Compound, Symmetry, Method, Result
orthorhombic Pd2LaSi, Pnma, r2SCAN, interband imaginary permittivity ε″ at 0.5 eV 34; interband imaginary permittivity ε″ at 0.75 eV 28; interband imaginary permittivity ε″ at 1 eV 33; interband imaginary permittivity ε″ at 1.25 eV 27; interband imaginary permittivity ε″ at 1.5 eV 28; interband imaginary permittivity ε″ at 2 eV 19
tetragonal Mo5TiSi2, P-4m2, r2SCAN, interband imaginary permittivity ε″ at 0.5 eV 58; interband imaginary permittivity ε″ at 0.75 eV 51; interband imaginary permittivity ε″ at 1 eV 40; interband imaginary permittivity ε″ at 1.25 eV 40; interband imaginary permittivity ε″ at 1.5 eV 39; interband imaginary permittivity ε″ at 2 eV 35
tetragonal GaPd7Te2, I4/mmm, r2SCAN, interband imaginary permittivity ε″ at 3 eV 9.4; interband imaginary permittivity ε″ at 5 eV 6.2
SrCa2Zn3, P4/mmm, r2SCAN, interband imaginary permittivity ε″ at 3 eV 5.0; interband imaginary permittivity ε″ at 5 eV 4.2
CrTiN2, R-3m, r2SCAN, interband imaginary permittivity ε″ at 3 eV 10; interband imaginary permittivity ε″ at 5 eV 8.3
Mg2Pd3Sn, Cmmm, r2SCAN, interband imaginary permittivity ε″ at 3 eV 8.3; interband imaginary permittivity ε″ at 5 eV 6.1
Sc3Ir4P4, Immm, r2SCAN, interband imaginary permittivity ε″ at 3 eV 18; interband imaginary permittivity ε″ at 5 eV 11
rhombohedral Y8As3Te4Se, R-3m, r²SCAN+rVV10, interband imaginary permittivity ε″ at 0.5 eV 38; interband imaginary permittivity ε″ at 0.75 eV 9.0; interband imaginary permittivity ε″ at 1 eV 3.4; interband imaginary permittivity ε″ at 1.25 eV 5.7; interband imaginary permittivity ε″ at 1.5 eV 9.8; interband imaginary permittivity ε″ at 2 eV 4.1
hexagonal GaAuCa, P-6m2, r2SCAN, interband imaginary permittivity ε″ at 3 eV 4.2; interband imaginary permittivity ε″ at 5 eV 7.0
hexagonal In2Mg3Ba, P6_3/mmc, r2SCAN, interband imaginary permittivity ε″ at 3 eV 11; interband imaginary permittivity ε″ at 5 eV 2.4
monoclinic In2CuLa8, C2/m, r2SCAN, interband imaginary permittivity ε″ at 0.5 eV 84; interband imaginary permittivity ε″ at 0.75 eV 58; interband imaginary permittivity ε″ at 1 eV 45; interband imaginary permittivity ε″ at 1.25 eV 38; interband imaginary permittivity ε″ at 1.5 eV 34; interband imaginary permittivity ε″ at 2 eV 24
monoclinic Au5Ag4Pd2, C2/m, r2SCAN, interband imaginary permittivity ε″ at 0.5 eV 65; interband imaginary permittivity ε″ at 0.75 eV 33; interband imaginary permittivity ε″ at 1 eV 23; interband imaginary permittivity ε″ at 1.25 eV 16; interband imaginary permittivity ε″ at 1.5 eV 13; interband imaginary permittivity ε″ at 2 eV 10
PtCu3, I4/mmm, r2SCAN, interband imaginary permittivity ε″ at 3 eV 10; interband imaginary permittivity ε″ at 5 eV 4.5
orthorhombic Ag2TeO4, Fddd, r2SCAN, interband imaginary permittivity ε″ at 0.5 eV 1.6; interband imaginary permittivity ε″ at 0.75 eV 1.4; interband imaginary permittivity ε″ at 1 eV 1.4; interband imaginary permittivity ε″ at 1.25 eV 1.5; interband imaginary permittivity ε″ at 1.5 eV 1.7; interband imaginary permittivity ε″ at 2 eV 2.5
pyrite-type OsSe2, -, r2SCAN, interband imaginary permittivity ε″ at 0.5 eV 0.85; interband imaginary permittivity ε″ at 0.75 eV 0.71; interband imaginary permittivity ε″ at 1 eV 0.76; interband imaginary permittivity ε″ at 1.25 eV 0.81; interband imaginary permittivity ε″ at 1.5 eV 1.5; interband imaginary permittivity ε″ at 2 eV 7.6
Au3InGe, P21/m, r2SCAN, interband imaginary permittivity ε″ at 0.5 eV 109; interband imaginary permittivity ε″ at 0.75 eV 89; interband imaginary permittivity ε″ at 1 eV 56; interband imaginary permittivity ε″ at 1.25 eV 39; interband imaginary permittivity ε″ at 1.5 eV 30; interband imaginary permittivity ε″ at 2 eV 21
orthorhombic V6SiC4, Cmcm, r2SCAN, interband imaginary permittivity ε″ at 3 eV 15; interband imaginary permittivity ε″ at 5 eV 11
monoclinic ScCoSr2O6, C2/m, r²SCAN+U, interband imaginary permittivity ε″ at 0.5 eV 3.3; interband imaginary permittivity ε″ at 0.75 eV 2.1; interband imaginary permittivity ε″ at 1 eV 3.4; interband imaginary permittivity ε″ at 1.25 eV 4.2; interband imaginary permittivity ε″ at 1.5 eV 3.8; interband imaginary permittivity ε″ at 2 eV 5.4
rhombohedral Al3Tb, R-3m, r2SCAN, interband imaginary permittivity ε″ at 3 eV 21; interband imaginary permittivity ε″ at 5 eV 7.9
omega-Zr, P6/mmm, r2SCAN, interband imaginary permittivity ε″ at 3 eV 19; interband imaginary permittivity ε″ at 5 eV 7.5
Li2Cu2HfTe4, C2/m, r²SCAN+rVV10, interband imaginary permittivity ε″ at 3 eV 5.8; interband imaginary permittivity ε″ at 5 eV 10
orthorhombic RhRu3, Pmm2, r2SCAN, interband imaginary permittivity ε″ at 0.5 eV 115; interband imaginary permittivity ε″ at 0.75 eV 66; interband imaginary permittivity ε″ at 1 eV 55; interband imaginary permittivity ε″ at 1.25 eV 48; interband imaginary permittivity ε″ at 1.5 eV 50; interband imaginary permittivity ε″ at 2 eV 56
tetragonal SnIr4Ca2Ge3, P-4m2, r2SCAN, interband imaginary permittivity ε″ at 3 eV 9.0; interband imaginary permittivity ε″ at 5 eV 6.3
tetragonal In3PtZr12, P4/mmm, r2SCAN, interband imaginary permittivity ε″ at 0.5 eV 84; interband imaginary permittivity ε″ at 0.75 eV 71; interband imaginary permittivity ε″ at 1 eV 54; interband imaginary permittivity ε″ at 1.25 eV 40; interband imaginary permittivity ε″ at 1.5 eV 30; interband imaginary permittivity ε″ at 2 eV 19